Within HISS, interstitial O near the a-HfO$_{2}$/a-In$_{3}$GaZn$_{2}$O$_{8}$ interface (interface 2, 4.3 Å into a-In$_{3}$GaZn$_{2}$O$_{8}$, bonds to 1 In + 2 O (q = +2) and to 3 In + 1 Zn (q = -2)) (remark: one site in one model; a metastable level in HSE06; not converged with the cell's size; its depth differs with its charge; the same calculation in HSE06 missed its lab check) is found to have a transition level above valence band of amorphous In3GaZn2O8 (+2/+1) of 1.53 eV.
interstitial O near the a-Al$_{2}$O$_{3}$/a-In$_{3}$GaZn$_{2}$O$_{8}$ interface (2.6 Å deep in a-In$_{3}$GaZn$_{2}$O$_{8}$ from interface 2, 1 O + 1 Zn bonded in charge state +1, 1 Ga + 1 In + 1 Zn bonded in charge state -2) was studied in r2SCAN (remark: one site in one model; the glass itself may hold the carrier; not converged with the cell's size; the same calculation in HSE06 missed its lab check), where its transition level above valence band of amorphous In3GaZn2O8 (+1/0) equals 0.02 eV.